Computed values

When Ir$_2$PdGe (P4/mbm) is calculated with r²SCAN, the E$_f$ is -0.1 eV atom⁻¹.

When LaMg$_2$AsS$_5$ (P2$_1$) is calculated with r2SCAN+rVV10, the E$_f$ is -1.5 eV atom⁻¹.

We ran r2SCAN+rVV10 on Re$_2$RuZn$_2$P$_3$ (Pmc2$_1$) and found that its E$_f$ is -0.2 eV atom⁻¹.

We ran r²SCAN on CaMgFeTe$_3$ (Cm) and found that its E$_f$ is -1.0 eV atom⁻¹.

We ran r2SCAN+rVV10 on Y$_2$Te$_2$S (Pmmn) and found that its E$_f$ is -1.9 eV atom⁻¹.

When BaGe2O4 (P21/c) is calculated with r²SCAN, the E$_f$ is -2.1 eV atom⁻¹.

When YNbF$_6$ (P$\bar{1}$) is calculated with r2SCAN+rVV10, the E$_f$ is -3.8 eV atom⁻¹.

When PO (P$\bar{1}$) is calculated with r2SCAN+rVV10, the E$_f$ is -1.5 eV atom⁻¹.

When VRu$_2$B (P2$_1$/m) is calculated with r²SCAN, the E$_f$ is -0.4 eV atom⁻¹.

When Sr$_4$CaSi$_2$ (Pnma) is calculated with r²SCAN, the E$_f$ is -0.4 eV atom⁻¹.

In the lab, S (monoclinic, P21/c) shows a formation enthalpy of 0.3 kJ/mol (relative to orthorhombic S). When cyclododecasulfur (S) is calculated with r2SCAN+D4, the E$_f$ is 0.0 eV atom⁻¹.

When Mg$_2$ZrCr (P4/nmm) is calculated with r²SCAN, the E$_f$ is 0.0 eV atom⁻¹.

When ZrSi$_6$ (Pmma) is calculated with r²SCAN, the E$_f$ is -0.1 eV atom⁻¹.

In the lab, HfO2 (phase not stated) shows a formation enthalpy of -1113 kJ/mol (298 K). We ran r²SCAN on anatase HfO2 (I41/amd) and found that its E$_f$ is -3.8 eV atom⁻¹.

When Mg2Cr5C3 (Pm) is calculated with r²SCAN, the E$_f$ is 0.0 eV atom⁻¹.

We ran r2SCAN+U on SrFeSiO$_4$ (Pnma) and found that its E$_f$ is -2.8 eV atom⁻¹.

We ran r²SCAN on Th$_4$NiC$_2$N$_2$ (I4/mmm) and found that its E$_f$ is -1.0 eV atom⁻¹.

We ran r²SCAN on MgCo3Zn2 (P-62m) and found that its E$_f$ is 0.1 eV atom⁻¹.

When Sc(AsF$_6$)F$_2$ (P2$_1$/c) is calculated with r2SCAN+rVV10, the E$_f$ is -3.1 eV atom⁻¹.

We ran r2SCAN+rVV10 on Rh2SbTe6 (P-31m) and found that its E$_f$ is -0.3 eV atom⁻¹.

We ran r2SCAN+rVV10 on Sn$_2$MoO$_7$ (P2$_1$) and found that its E$_f$ is -2.0 eV atom⁻¹.

We ran r²SCAN on WRu$_4$ (Cmcm) and found that its E$_f$ is 0.0 eV atom⁻¹.

We ran r²SCAN on TiTaN3 (C2/m) and found that its E$_f$ is -1.4 eV atom⁻¹.

When Rb$_3$Mg$_4$Ga$_4$NOF$_{24}$ (Cm) is calculated with r²SCAN, the E$_f$ is -3.0 eV atom⁻¹.

We ran r2SCAN+rVV10 on FeNi$_2$Bi (Pmma) and found that its E$_f$ is 0.0 eV atom⁻¹.

We ran r²SCAN on SrGePN3 (P21/c) and found that its E$_f$ is -0.7 eV atom⁻¹.

We ran r2SCAN+rVV10 on Mn$_3$CoP$_3$ (C2/m) and found that its E$_f$ is -0.5 eV atom⁻¹.

When PbMnGeO$_4$ (Pnma) is calculated with r2SCAN+U+rVV10, the E$_f$ is -1.8 eV atom⁻¹.

When SrCoMoN$_3$ (P2$_1$/m) is calculated with r²SCAN, the E$_f$ is -0.6 eV atom⁻¹.

When NdInVN$_3$ (P2$_1$/c) is calculated with r²SCAN, the E$_f$ is -1.1 eV atom⁻¹.

We ran r²SCAN on Sr$_2$LaO$_3$ (P4/nmm) and found that its E$_f$ is -3.0 eV atom⁻¹.

When Cs$_4$NaPb(N$_3$)S$_3$ (P1) is calculated with r²SCAN, the E$_f$ is -0.8 eV atom⁻¹.